{"formula": "Hf(OMe)4 adsorbed on α-cristobalite SiO2(101) with 4.9 single silanols per nm²", "case": "coverage 0.61 per nm², intact", "xc": "rev-vdW-DF2//r²SCAN+rVV10", "remark": "the same calculation in r2SCAN+rVV10 missed its lab check; counts from the monomer, though the vapour can be largely dimers", "adsorption energy (negative if bound) [eV]": -1.35}
{"formula": "NH2 on fluorinated anatase-phase TiO2(101) with terminal and bridging F densities of 5.2 and 5.2 nm⁻²", "case": "coverage 0.86 per nm², intact", "xc": "r²SCAN+rVV10", "remark": "not checked against measurements", "adsorption energy (negative if bound) [eV]": -0.54}
{"formula": "BuSH adsorbed on fluorinated monoclinic HfO2(-111), with 18.3 F per nm²", "case": "coverage 0.76 per nm², intact", "xc": "ωB97M-V//r²SCAN+rVV10", "remark": "not checked against measurements; the surface is metastable, as it has a lower form; a bond of the surface opens", "adsorption energy (negative if bound) [eV]": -1.03}
{"formula": "atomic F adsorbed on bare Ru(0001)", "case": "coverage 0.99 per nm²", "xc": "RPBE", "remark": "the same calculation in r2SCAN+rVV10 missed its lab check", "adsorption energy (negative if bound) [eV]": -3.78, "adsorption energy (against half a free F2 molecule) [eV]": -2.79}
{"formula": "aniline adsorbed on bare α-Al2O3(0001)", "case": "coverage 0.73 per nm², intact", "xc": "RPA+rSE@PBEsol//r²SCAN+rVV10", "adsorption energy (negative if bound) [eV]": -2.17}
{"formula": "Mo2N(001) slab (β phase, Mo/N termination) with MoBr4 adsorbed", "xc": "r²SCAN+rVV10//rev-vdW-DF2", "remark": "the same calculation in rev-vdW-DF2 missed its lab check; may include the slab's own magnetism", "adsorption energy (negative if bound) [eV]": -6.69, "formation energy (against Mo(s), HBr(g) and H2(g)) [eV]": -7.92}
{"formula": "PCl3 adsorbed on H-terminated Si(111), with one H on each top Si atom", "case": "coverage 0.87 per nm², intact", "xc": "RPBE-D3//r²SCAN+rVV10", "remark": "not checked against measurements", "adsorption energy (negative if bound) [eV]": -0.29}
{"formula": "MeSH adsorbed on bare TiN(100)", "case": "coverage 0.86 per nm², intact", "xc": "vdW-DF2", "remark": "the same calculation in r2SCAN+rVV10 missed its lab check", "adsorption energy (negative if bound) [eV]": -0.60}